{"formula": "Ta₆RhIr₅", "sg": "Immm, no. 71", "xc": "r2SCAN meta-GGA", "Re(ε) at 633 nm": 13, "Im(ε) at 633 nm": 15}
{"formula": "SrAg₃Co₄O₁₂", "sg": "Im3̄, no. 204", "xc": "r2SCAN+U", "Re(ε) at 633 nm": 7.3, "Im(ε) at 633 nm": 8.0}
{"formula": "Sr₂IrSi", "sg": "R3m, no. 160", "xc": "r2SCAN+rVV10", "Re(ε) at 633 nm": -0.26, "Im(ε) at 633 nm": 9.1}
{"formula": "Hf₂ZrS", "sg": "Cmcm, no. 63", "xc": "r2SCAN meta-GGA", "Re(ε) at 633 nm": -1.0, "Im(ε) at 633 nm": 23}
{"formula": "AcMg2Pt", "sg": "Cmcm", "xc": "r2SCAN meta-GGA", "Re(ε) at 633 nm": -2.9, "Im(ε) at 633 nm": 19}
{"formula": "CaMg₄Rh₂", "sg": "P4₂/mnm, no. 136", "xc": "r2SCAN meta-GGA", "Re(ε) at 633 nm": -9.9, "Im(ε) at 633 nm": 17}
{"formula": "AgAu₄Zn₄", "sg": "I4/m, no. 87", "xc": "r2SCAN meta-GGA", "Re(ε) at 633 nm": -16, "Im(ε) at 633 nm": 13}
{"formula": "ScMg₂Ni", "sg": "I4/mmm, no. 139", "xc": "r2SCAN meta-GGA", "Re(ε) at 633 nm": -3.6, "Im(ε) at 633 nm": 12}
{"formula": "KCu₄As₂", "sg": "R3̄m, no. 166", "xc": "r2SCAN meta-GGA", "Re(ε) at 633 nm": 7.6, "Im(ε) at 633 nm": 8.5}
{"formula": "TaZn", "sg": "P4/mmm, no. 123", "xc": "r2SCAN meta-GGA", "Re(ε) at 633 nm": 4.9, "Im(ε) at 633 nm": 21}
{"formula": "SnSbTe₂", "sg": "P4/mmm, no. 123", "xc": "r2SCAN+rVV10", "Re(ε) at 633 nm": -23, "Im(ε) at 633 nm": 21}
{"formula": "Y₅BS₄", "sg": "I4/m, no. 87", "xc": "r2SCAN meta-GGA", "Re(ε) at 633 nm": -0.58, "Im(ε) at 633 nm": 7.3}